DFT results

Rh5Ni2 (I4/mmm), at 2 GPa
functional: DFT-PBEsol
a: 2.651 Å
cell length c: 25.01 Å
volumetric mass density: 11.94 g/cc
mean distance to the closest neighbouring atom: 2.553 Å

TaW2S4Se2 (P3m1), +2.25% isotropic strain within the (0001) plane
functional: r2SCAN+D3(BJ)
a: 3.332 Å
cell length c: 19.24 Å
volumetric mass density: 7.491 g/cc
mean distance to the closest neighbouring atom: 2.486 Å
shortest center-to-vertex distance in the S coordination polyhedron: 2.445 Å
longest S–neighbour distance in the first coordination sphere: 2.446 Å